formula; symmetry; case; method; lowest optical phonon at the zone centre (negative if imaginary) [cm⁻¹]
InSbSeTe2; C2/m; +1% [010] uniaxial strain; r2SCAN+D3(BJ); 39.25
GaIn4P3As2; R3m; -; PBEsol; 33.24